Computed values

La4Ni2Ru in I-42d; r²SCAN; ρ 7.29 g cm⁻³; formation energy ΔEcp relative to the most competing phases 43 meV per atom; E_coh per atom 4.72 eV per atom; electronic density of states at the Fermi level N(EF) 0.30 per eV per atom
silver antimony sulfide in R-3m; r²SCAN; net magnetization 0.00 Bohr magnetons per atom
Cr2CuV in P21/m; r²SCAN; V/N 12.7 Å^3/atom
scandium oxybromide in R-3m, (0001) face; r²SCAN+D4; ionization energy 7.15 eV